Computed values

1. trigonal InAl3N3As (P3m1, No. 156): HSE06 calculated bandgap 0.00 eV
2. tetragonal Ti3Mo2Pt (P4/mmm, No. 123): MS2 calculated bandgap 0.00 eV
3. CrB-type YCo (Cmcm, No. 63): rev-vdW-DF2 calculated bandgap 0.00 eV
4. trigonal In3Al3Sb2As4 (P3m1, No. 156), 2 GPa: HSE06 calculated bandgap 1.01 eV
5. Ba2PbSnSe3S (Pm): LDA calculated bandgap 1.15 eV
6. tetragonal V2Pd5Pt (I4/mmm, No. 139): vdW-DF2 (remark: not the ground state) calculated bandgap 0.00 eV
7. tetragonal silver zinc phosphate (AgZnPO4) (I-4, No. 82): PBEsol calculated bandgap 1.50 eV
8. tetragonal Li2ScBS4 (I-4, No. 82): r2SCAN calculated bandgap 2.62 eV